crystal & space group & case & method & remark & result \\
\hline
(110)-oriented orthorhombic Ca$_2$AgIn surface & Pmma, No. 51 & slab thickness = 9.1 Å & DFT (PBEsol) & - & γ$_{surf}$ 0.79 J/m² \\
triclinic Mg$_{13}$Ag$_2$ & P$\bar{1}$, No. 2 & Au atom occupying an Ag lattice site ($\mathrm{Au_{Ag}}$), on 1 of 6 sublattice sites & mBEEF & doubtful: it includes the strain energy of another functional's geometry & substitutional energy -1.11 eV \\
ZrSnS2Te2 & Pm & sheet, 1 layer & rVV10 & - & E$_f$ -0.65 eV atom⁻¹ \\
tetragonal YTaCo$_4$B$_4$ & P4/mmm, No. 123 & neutral B vacancy defect ($\mathrm{Vac_{B}}$) (5-fold site), 40-atom supercell, referenced to the pure elements & r2SCAN+rVV10 & doubtful: it includes the strain energy of another functional's geometry & E$_{form}$ 3.34 eV \\
orthorhombic TiTaCo$_2$Al$_4$ & Pmm2, No. 25 & Nb atom occupying a Ta lattice site ($\mathrm{Nb_{Ta}}$), on 1 of 4 sublattice sites & DFT (PBEsol) & - & substitutional energy -0.22 eV \\
(11$\bar{2}$0)-oriented hexagonal ordered Hf$_{0.5}$Zr$_{0.5}$Sb$_{0.5}$As$_{0.5}$ surface & P$\bar{6}$m2, No. 187 & slab thickness = 5.8 Å & DFT (PBEsol) & - & near-Fermi-level density of states (DOS, window half-width ≈ 0.2 eV) 0.477 states/eV per atom \\
(010)-oriented orthorhombic RuIrCo$_4$ surface & Amm2, No. 38 & slab thickness = 6.5 Å & HSE06 hybrid DFT & doubtful: it includes the strain energy of another functional's geometry & γ$_{surf}$ 1.98 J/m² \\
trigonal W$_2$MoSe$_2$Te$_4$ & P3m1, No. 156 & neutral W vacancy defect ($\mathrm{Vac_{W}}$) (next to 6 Se), 36-site supercell & RS-DDH & doubtful: the moment doesn't fit the electron count, so bands are partly filled on this k-mesh & calculated energy gap between occupied and unoccupied states 0.000 eV; total spin moment m$_s$ of the cell 1.5 μB; largest single-site spin moment (m$_{max}$) 0.167 μB \\
(110)-oriented tetragonal RuCo$_4$Al$_5$ surface & P4/mmm, No. 123 & slab thickness = 8.1 Å & r2SCAN meta-GGA & - & calculated band gap 0.00 eV \\
(001)-oriented monoclinic SrRuPb$_2$O$_6$ surface & P2$_1$/c, No. 14 & slab thickness = 4.1 Å & DFT (PBEsol) & - & net spin moment 0.00 μB/atom \\
(0001)-oriented trigonal Ag$_8$Cu surface & P$\bar{3}$1m, No. 162 & slab thickness = 20.8 Å & DFT (PBEsol) & - & near-Fermi-level density of states (DOS, window half-width ≈ 0.2 eV) 0.285 states/eV per atom \\
Ca2Ag3AuGe2S4Se4 & P2 & - & PBEsol+D3 & doubtful: it includes the strain energy of another functional's geometry & E$_f$ -0.64 eV atom⁻¹ \\
Cu3Au-type PdCu$_3$ & - & As atom occupying a Cu lattice site ($\mathrm{As_{Cu}}$), with 16.7% arsenic & mBEEF & - & near-Fermi-level density of states (DOS, window half-width ≈ 0.4 eV) 0.355 states/eV per atom \\
Cr2Pd2AgAu3 & Fmmm & - & r2SCAN meta-GGA & - & near-Fermi-level density of states (DOS, window half-width ≈ 0.4 eV) 0.552 states/eV per atom; spin polarisation near the Fermi level 70.04 %; Hill shear modulus 46.56 GPa; polycrystalline Young's modulus (Hill) 125.8 GPa; largest single-site spin moment (m$_{max}$) 3.914 μB; energy relative to the composition-weighted average of CrPdAu$_2$ and CrPdAg$_2$ in their P4/mmm forms -12.77 meV per atom \\
NaTaN2 & I-42d & Si substituting for N, 1 in 16 & SCAN+rVV10 & - & calculated largest energy gap near the Fermi level 0.777 eV; calculated energy gap between occupied and unoccupied states 0.718 eV \\
rhombohedral PtAuMg$_2$ & R$\bar{3}$m, No. 166 & - & WC & - & calculated band gap 0.00 eV \\
HP-clinoenstatite MgSiO$_3$ & - & Sb atom occupying a Si lattice site ($\mathrm{Sb_{Si}}$), on 1 of 12 sublattice sites & PBE0 & - & calculated energy gap between occupied and unoccupied states 2.606 eV; total spin moment m$_s$ of the cell 1 μB; largest single-site spin moment (m$_{max}$) 0.358 μB \\
Sn2S3Se & Cm & As substituting for S (site 3 of 3), 8.33% As & r2SCAN+D3(BJ) & - & calculated largest energy gap near the Fermi level 0.704 eV; calculated energy gap between occupied and unoccupied states 0.000 eV \\
MgSnAt4 & C2/m & - & MGGAC & - & electron band mass 0.33 m_0 \\
(010)-oriented orthorhombic Zr$_3$Ir$_2$NiZnAl$_2$ surface & Amm2, No. 38 & slab thickness = 6.1 Å & HSE06 hybrid DFT & - & near-Fermi-level density of states (DOS, window half-width ≈ 0.2 eV) 0.525 states/eV per atom \\
monoclinic Na$_3$AgAl$_2$B$_2$S$_8$ & C2, No. 5 & - & DFT (PBEsol) & - & E$_f$ -0.86 eV atom⁻¹ \\
monoclinic ordered Hf$_{0.375}$Ti$_{0.625}$Si & Pm, No. 6 & - & PET-OMat-S (machine-learned potential) & - & E$_f$ -0.78 eV atom⁻¹ \\
(100)-oriented tetragonal ordered In$_{0.8}$Al$_{0.2}$P$_{0.6}$Sb$_{0.4}$ surface & I$\bar{4}$m2, No. 119 & slab thickness = 8.6 Å & BEEF-vdW & - & calculated band gap 0.81 eV \\
LiIrF6 & R-3 & Mg substituting for Li, 1 in 4 & MS0 & - & spin polarisation near the Fermi level -94.33 %; total spin moment m$_s$ of the cell 7 μB; largest single-site spin moment (m$_{max}$) 1.276 μB \\